{"compound": "pristine (100) surface of TiN", "system": "1-hexyne adsorbed, 1.16 nm² supercell", "method": "transition-state theory on optB88-vdW//r2SCAN+rVV10", "remark": "not checked against measurements", "Arrhenius activation energy of molecular desorption (250 °C) [eV]": 0.97, "log10 of the rate constant of molecular desorption in s⁻¹ (150 °C)": 7.4, "log10 of the rate constant of molecular desorption in s⁻¹ (250 °C)": 9.6, "log10 of the rate constant of molecular desorption in s⁻¹ (350 °C)": 11.1, "log10 of the rate constant of molecular desorption in s⁻¹ (450 °C)": 12.2}
{"compound": "OH-terminated disordered RuO2 layer on Ru(0001) at 3.8 OH/nm², modelling native ruthenium oxide", "system": "MoCl5 adsorbed on a full inhibitor layer of acetic acid (bound by AcOH + OH* → C2H3O2* + H2O; 3.8 per nm²), 1.57 nm² supercell", "method": "transition-state theory on rev-vdW-DF2//r2SCAN+rVV10", "remark": "not checked against measurements; its electronic state is in doubt; one patch of a glass that a learned potential made; with estimated vibrations", "Arrhenius activation energy of molecular desorption (400 °C) [eV]": 1.04, "log10 of the rate constant of molecular desorption in s⁻¹ (250 °C)": 9.0, "log10 of the rate constant of molecular desorption in s⁻¹ (400 °C)": 11.2, "log10 of the rate constant of molecular desorption in s⁻¹ (550 °C)": 12.6}
{"compound": "methylated amorphous SiO2 as a model for SiOCH, with 2.8 Si–CH3 nm⁻² and 1.4 OH nm⁻²", "system": "bis(ethylcyclopentadienyl)ruthenium adsorbed on a full inhibitor layer of (tert-butyl)(dimethylamino)dimethylsilane (bound by SiMe2(tBu)(NMe2) + H* → SiC6H15* + C2H7N; 0.7 per nm²), 1.45 nm² supercell", "method": "transition-state theory on rev-vdW-DF2//r2SCAN+rVV10", "remark": "not checked against measurements; one patch of a glass that a learned potential made; the slab may have a lower form; with estimated vibrations", "Arrhenius activation energy of molecular desorption (250 °C) [eV]": 0.64, "log10 of the rate constant of molecular desorption in s⁻¹ (150 °C)": 10.6, "log10 of the rate constant of molecular desorption in s⁻¹ (250 °C)": 12.1, "log10 of the rate constant of molecular desorption in s⁻¹ (350 °C)": 13.1}
{"compound": "amorphous Si3N4 with 4.3 NH2 and 4.3 NH per nm²", "system": "tetrakis(dimethylamido)hafnium adsorbed on a full inhibitor layer of butylamine (bound by BuNH2 → C4H11N*; 1.7 per nm²), 1.16 nm² cell", "method": "transition-state theory on ωB97M-V//r2SCAN+rVV10", "remark": "not checked against measurements; one patch of a glass that a learned potential made; the reference layer relaxed to a lower form; the slab has a lower form; with estimated vibrations", "Arrhenius activation energy of molecular desorption (250 °C) [eV]": 1.40, "log10 of the rate constant of molecular desorption in s⁻¹ (150 °C)": 7.3, "log10 of the rate constant of molecular desorption in s⁻¹ (250 °C)": 10.5, "log10 of the rate constant of molecular desorption in s⁻¹ (350 °C)": 12.7}
{"compound": "bare W(110)", "system": "bis(cyclopentadienyl)dimethylhafnium adsorbed on a full inhibitor layer of acetylacetone (enol) (bound by Hacac → C5H7O2* + ½ H2; 2.7 per nm²), less one molecule per cell,, 1.48 nm² cell", "method": "transition-state theory on rev-vdW-DF2//r2SCAN+rVV10", "remark": "not checked against measurements; with estimated vibrations", "Arrhenius activation energy of molecular desorption (250 °C) [eV]": 1.74, "log10 of the rate constant of molecular desorption in s⁻¹ (150 °C)": -0.4, "log10 of the rate constant of molecular desorption in s⁻¹ (250 °C)": 3.6, "log10 of the rate constant of molecular desorption in s⁻¹ (350 °C)": 6.2}
{"compound": "amorphous Ta2O5 surface bearing 4.7 OH groups per nm²", "system": "bis(tert-butylimido)bis(dimethylamido)molybdenum adsorbed, 1.27 nm² supercell", "method": "transition-state theory on rev-vdW-DF2//r2SCAN+rVV10", "remark": "not checked against measurements; a lower, reacted state exists; crowded by its periodic images; one patch of a glass that a learned potential made; the slab has a lower form", "Arrhenius activation energy of molecular desorption (250 °C) [eV]": 1.47, "log10 of the rate constant of molecular desorption in s⁻¹ (150 °C)": 4.3, "log10 of the rate constant of molecular desorption in s⁻¹ (250 °C)": 7.7, "log10 of the rate constant of molecular desorption in s⁻¹ (350 °C)": 10.0, "log10 of the rate constant of molecular desorption in s⁻¹ (450 °C)": 11.6}
{"compound": "clean Mo(110)", "system": "MoO2Cl2 adsorbed on a full inhibitor layer of butylamine (bound by BuNH2 → C4H10N* + ½ H2; 5.9 per nm²), less one molecule per cell,, 1.54 nm² supercell", "method": "transition-state theory on r2SCAN+rVV10", "remark": "not checked against measurements; it binds more strongly between the inhibitors; the adsorbed precursor is ionized, so this holds only at about one per cell; with estimated vibrations", "Arrhenius activation energy of molecular desorption (400 °C) [eV]": 0.83, "log10 of the prefactor of molecular desorption in s⁻¹ (400 °C)": 16.4, "log10 of the rate constant of molecular desorption in s⁻¹ (250 °C)": 8.4, "log10 of the rate constant of molecular desorption in s⁻¹ (400 °C)": 10.2, "log10 of the rate constant of molecular desorption in s⁻¹ (550 °C)": 11.3}
{"compound": "amorphous HfO2 surface bearing 6.7 OH groups per nm²", "system": "tetrakis(tert-butoxo)hafnium adsorbed on a full inhibitor layer of acetic acid (bound by AcOH + OH* → C2H3O2* + H2O; 6.7 per nm²), 1.19 nm² supercell", "method": "transition-state theory on ωB97M-V//r2SCAN+rVV10", "remark": "not checked against measurements; crowded by its periodic images; one patch of a glass that a learned potential made; with estimated vibrations", "Arrhenius activation energy of molecular desorption (250 °C) [eV]": 1.46, "log10 of the rate constant of molecular desorption in s⁻¹ (150 °C)": 7.8, "log10 of the rate constant of molecular desorption in s⁻¹ (250 °C)": 11.1}
{"compound": "amorphous Al2O3 with 7.2 OH per nm²", "system": "tricarbonyl(cycloheptatriene)molybdenum adsorbed on a full inhibitor layer of ethanol (bound by EtOH + OH* → C2H5O* + H2O; 5.4 per nm²), less one molecule per cell,, 1.11 nm² cell", "method": "transition-state theory on r2SCAN+rVV10", "remark": "not checked against measurements; one patch of a glass that a learned potential made; the slab has a lower form; with estimated vibrations", "Arrhenius activation energy of molecular desorption (250 °C) [eV]": 0.91, "log10 of the prefactor of molecular desorption in s⁻¹ (250 °C)": 19.2, "log10 of the rate constant of molecular desorption in s⁻¹ (150 °C)": 8.3, "log10 of the rate constant of molecular desorption in s⁻¹ (250 °C)": 10.4, "log10 of the rate constant of molecular desorption in s⁻¹ (350 °C)": 11.8}
{"compound": "bare Ru(0001)", "system": "1-hexyne adsorbed, 1.01 nm² cell", "method": "transition-state theory on optB88-vdW//r2SCAN+rVV10", "remark": "not checked against measurements", "Arrhenius activation energy of molecular desorption (250 °C) [eV]": 3.18, "log10 of the rate constant of molecular desorption in s⁻¹ (150 °C)": -18.8, "log10 of the rate constant of molecular desorption in s⁻¹ (250 °C)": -11.6, "log10 of the rate constant of molecular desorption in s⁻¹ (350 °C)": -6.7, "log10 of the rate constant of molecular desorption in s⁻¹ (450 °C)": -3.2}
{"compound": "clean Cu(111)", "system": "tricarbonyl(trimethylenemethane)ruthenium adsorbed on a full inhibitor layer of methanesulfonic acid (bound by MeSO3H → CH3SO3* + ½ H2; 5.4 per nm²), less one molecule per cell,, 1.48 nm² supercell", "method": "transition-state theory on optB88-vdW//r2SCAN+rVV10", "remark": "not checked against measurements; the reference layer relaxed to a lower form; with estimated vibrations", "Arrhenius activation energy of molecular desorption (250 °C) [eV]": 0.64, "log10 of the rate constant of molecular desorption in s⁻¹ (150 °C)": 10.0, "log10 of the rate constant of molecular desorption in s⁻¹ (250 °C)": 11.4, "log10 of the rate constant of molecular desorption in s⁻¹ (350 °C)": 12.4}
{"compound": "amorphous TiO2 surface bearing 4.1 OH groups per nm²", "system": "HfCl4 adsorbed on a full inhibitor layer of ethanol (bound by EtOH + OH* → C2H5O* + H2O; 4.1 per nm²), 1.46 nm² supercell", "method": "transition-state theory on ωB97M-V//r2SCAN+rVV10", "remark": "not checked against measurements; one patch of a glass that a learned potential made; with estimated vibrations", "Arrhenius activation energy of molecular desorption (250 °C) [eV]": 1.94, "log10 of the rate constant of molecular desorption in s⁻¹ (150 °C)": -4.6, "log10 of the rate constant of molecular desorption in s⁻¹ (250 °C)": -0.1, "log10 of the rate constant of molecular desorption in s⁻¹ (350 °C)": 2.9}
{"compound": "AlN(0001), with NH2 on three in four of the top Al atoms and NH3 on the rest", "system": "(1-ethyl-1,4-cyclohexadiene)(ethylbenzene)ruthenium adsorbed, 1.00 nm² cell", "method": "transition-state theory on optB88-vdW//r2SCAN+rVV10", "remark": "not checked against measurements; crowded by its periodic images; the polar slab has an unscreened field", "Arrhenius activation energy of molecular desorption (250 °C) [eV]": 1.07, "log10 of the rate constant of molecular desorption in s⁻¹ (150 °C)": 5.5, "log10 of the rate constant of molecular desorption in s⁻¹ (250 °C)": 7.9, "log10 of the rate constant of molecular desorption in s⁻¹ (350 °C)": 9.6, "log10 of the rate constant of molecular desorption in s⁻¹ (450 °C)": 10.7}
{"compound": "Si(100)-(2×1), with one OH and one H on each dimer, and every OH on the same side of the row", "system": "(dimethylamino)trimethylsilane adsorbed, 1.18 nm² cell", "method": "transition-state theory on r2SCAN+rVV10", "remark": "not checked against measurements", "Arrhenius activation energy of molecular desorption (250 °C) [eV]": 0.73, "log10 of the prefactor of molecular desorption in s⁻¹ (250 °C)": 17.9, "log10 of the rate constant of molecular desorption in s⁻¹ (150 °C)": 9.2, "log10 of the rate constant of molecular desorption in s⁻¹ (250 °C)": 10.9, "log10 of the rate constant of molecular desorption in s⁻¹ (350 °C)": 12.0, "log10 of the rate constant of molecular desorption in s⁻¹ (450 °C)": 12.8}